Simulation summary

r2SCAN+rVV10 predicts that (Nb2O5)0.235(TiO2)0.346(WO3)0.222(ZrO2)0.198 glass (remark: a learned potential made the glass) has an average Nb Born effective charge Z* of 5.99 e, an average O Born effective charge Z* of -2.45 e, an average Ti Born effective charge Z* of 5.16 e, an average W Born effective charge Z* of 6.08 e and an average Zr Born effective charge Z* of 5.84 e.

r2SCAN+rVV10 gives (B2O3)0.444(SiO2)0.387(Y2O3)0.169 glass (remark: a learned potential made the glass) an average B Born effective charge Z* of 2.27 e, an average O Born effective charge Z* of -1.74 e, an average Si Born effective charge Z* of 3.31 e and an average Y Born effective charge Z* of 3.63 e.

r2SCAN+rVV10 gives amorphous Hf74Y15Si11 oxide (remark: a learned potential made the glass) an average Hf Born effective charge Z* of 4.86 e, an average O Born effective charge Z* of -2.38 e, an average Si Born effective charge Z* of 3.47 e and an average Y Born effective charge Z* of 3.95 e.

r2SCAN+rVV10 predicts that amorphous Si63Zn19Ti18 oxide (remark: a learned potential made the glass) has an average O Born effective charge Z* of -1.78 e, an average Si Born effective charge Z* of 3.40 e, an average Ti Born effective charge Z* of 3.94 e and an average Zn Born effective charge Z* of 2.06 e.

r2SCAN+rVV10 predicts that Si0.78Al0.14B0.08O1.52N0.25 glass (remark: a learned potential made the glass) has an average Al Born effective charge Z* of 2.65 e, an average B Born effective charge Z* of 2.22 e, an average N Born effective charge Z* of -1.96 e, an average O Born effective charge Z* of -1.67 e and an average Si Born effective charge Z* of 3.19 e.

r2SCAN+rVV10 gives Si0.61Al0.15Mg0.13B0.11O0.76N0.65 glass (remark: a learned potential made the glass) an average Al Born effective charge Z* of 2.71 e, an average B Born effective charge Z* of 2.03 e, an average Mg Born effective charge Z* of 2.08 e, an average N Born effective charge Z* of -2.17 e, an average O Born effective charge Z* of -1.87 e and an average Si Born effective charge Z* of 3.18 e.

r2SCAN+rVV10 gives amorphous Hf59Al24Ta17 oxide (remark: a learned potential made the glass) an average Al Born effective charge Z* of 3.06 e, an average Hf Born effective charge Z* of 4.96 e, an average O Born effective charge Z* of -2.37 e and an average Ta Born effective charge Z* of 5.79 e.

r2SCAN+rVV10 gives Al0.7Si0.14Hf0.09La0.07O1.26N0.24 glass (remark: a learned potential made the glass) an average Al Born effective charge Z* of 2.76 e, an average Hf Born effective charge Z* of 4.44 e, an average La Born effective charge Z* of 4.00 e, an average N Born effective charge Z* of -2.27 e, an average O Born effective charge Z* of -1.99 e and an average Si Born effective charge Z* of 3.16 e.